Simulation summary

Sc2In2GaN5 (R3m) ((0001) in-plane biaxial strain of +1.5%) was studied in PET-OMat-S+D3(BJ) (machine-learned potential), where its energy difference ΔE with respect to the unstrained lattice equals 6.703 meV per atom and its mean in-plane stress (negative in compression) equals 6.046 GPa.

A sheet of In5GaTe6 was studied in r²SCAN, where its ionization potential (IP) equals 5.64 eV.

Within HSEsol, Li2O (Pn-3m) is found to have a theoretical energy gap of 4.12 eV. Experimentally, Li2O (Fm-3m) has a band gap of 8.0 eV (single crystal).

Within WC, Au2O3Cl (R-3m) is found to have a formation energy from the elements of 0.10 eV/atom.

Within GGA-PBE, MnCl2 (C2/m) is found to have a largest atomic spin magnetic moment of 4.356 μB.

B2 CuSc (Pm-3m) was studied in GGA-PBE, where its incompressibility equals 88 GPa.

Within PET-OMat-S (machine-learned potential), cubic CsPbBr3 (sheared by +1.5% between the [001] and [110] axes) is found to have an energy difference ΔE with respect to the unstrained lattice of 0.129 meV per atom and a τ_shear of 0.060 GPa.

HfTaTiO6 (Imm2) was studied in GGA-PBEsol, where its formation energy from the elements equals -3.05 eV/atom.

cubic CsSnI3 (Pm-3m) (-2.4% biaxial strain in the (111) plane, other dimensions held) was studied in GGA-PBE, where its mean in-plane stress (negative in compression) equals -0.917 GPa.

RbNaH2O2 (Pm) (ε_biax = +3% in the (001) plane, all other strains zero) was studied in GGA-PBE (remark: doubtful), where its first-shell Rb bond distance (max.) equals 3.679 angstrom.

WMoSe4 (P-6m2) (+0.5% biaxial strain in the (0001) plane) was studied in PET-OMat-S+D3(BJ) (machine-learned potential), where its energy difference ΔE with respect to the unstrained lattice equals 0.650 meV per atom and its mean in-plane stress (negative in compression) equals 1.052 GPa.

BaSrRu2O6 (P4/mmm) ((001) in-plane biaxial strain of -1.5%) was studied in GGA-PBE (remark: doubtful), where its magnetization M equals 0.36 μB per atom.

2H-SiC (P63mc) (initial structure: wurtzite) was studied in PET-OMat-S (machine-learned potential), where its relative energy vs. the C2/m polymorph equals -719.1 meV per atom.

Within rev-vdW-DF2, CdSnO2 (P4mm) is found to have a lowest zone-center optical phonon frequency (negative if imaginary) of 111.5 cm⁻¹.

Within PBE+D3(BJ), SiAsCl (Ima2) (at 1 GPa) is found to have a lattice constant a of 5.679 angstrom, a lattice constant b of 9.219 angstrom, a cell parameter along the c axis of 5.704 angstrom, a mass per unit volume of 3.080 g/cc, a mean nearest-neighbor separation of 2.292 angstrom and a shortest Cl–neighbor distance in the first coordination shell of 2.348 angstrom.

Within PET-OMat-S (machine-learned potential), TaNbN2 (Pmm2) (ε_biax = +3% in the (001) plane, all other strains zero) is found to have an energy difference ΔE with respect to the unstrained lattice of 47.80 meV per atom and a mean in-plane stress (negative in compression) of 21.50 GPa.